Computed values

r²SCAN molecular dynamics run on F-modified Si(100) (8.5 F nm⁻² added to the bare p(2×2) buckled-dimer reconstruction), one impact of a neutral 25 eV Ar atom, incidence ⊥ surface, F 0.78 Å off the incident axis at height 1.4 Å, Si 0.24 Å off it at depth 0.1 Å, slab T = 0 K, depth from the top host atom (+ below, − above) (remark: one trajectory, not a mean) finished: distance from the projectile to its nearest atom (at 1.2 fs) = 3.23 Å, distance from the projectile to its nearest atom (at 7.1 fs) = 2.61 Å, distance from the projectile to its nearest atom (at 13 fs) = 2.02 Å, distance from the projectile to its nearest atom (at 20.4 fs) = 1.62 Å, distance from the projectile to its nearest atom (at 29.6 fs) = 2.23 Å, distance from the projectile to its nearest atom (at 41.1 fs) = 2.15 Å